Q: What does DFT-r2SCAN give for ordered Cd0.5Zn0.5Te (Cm, #8)?
A: The refractive indices for light polarised (along b) is 2.770, the refractive indices for light polarised (at θ = 81° from z and φ = 0° from x) is 2.772 and the refractive indices for light polarised (along c) is 2.788.

Q: What does DFT-r2SCAN give for Cu2AlBS4 (I-4, #82)?
A: The Frohlich coupling (hole) is 0.54 and the Frohlich coupling (electron) is 0.33.

Task: estimate the DFT-r2SCAN result for strontium rhodium ruthenium oxide (Sr2RhRuO6) (R-3, #148) (T = 300 K).
Answer: lattice thermal conductivity 2.1 W/(m K), isotopically pure lattice thermal conductivity 2.1 W/(m K), lattice thermal conductivity in 100 nm grains 2.0 W/(m K), lattice thermal diffusivity 0.75 mm²/s, isochoric heat capacity 2.77 MJ/(m³ K) and heat capacity weighted anharmonic linewidth percent of frequency 4.8

Task: estimate the r²SCAN with spin–orbit coupling result for intermetallic Li3YBi2 (P-3m1, #164) (remark: The undoped crystal's own electrons and holes change the coefficient by 10 μV/K or more up to 10²⁰ per cm³ at 300 K, up to 10²⁰ at 600 K and up to 10²⁰ at 900 K, and the second set's often at heavier doping and lower temperature too. Those values, of which some even have their sign reversed, hang on the overlap, and on giving electrons and holes the same relaxation time. r2SCAN can close a real gap. HSE06 gives these bands no gap).
Answer: undoped Seebeck coefficient (a, 300 K) -29 μV/K, undoped Seebeck coefficient (a, 600 K) -45 μV/K, undoped Seebeck coefficient (a, 900 K) -49 μV/K, undoped Seebeck coefficient (c, 300 K) 2 μV/K, undoped Seebeck coefficient (c, 600 K) 15 μV/K and undoped Seebeck coefficient (c, 900 K) 30 μV/K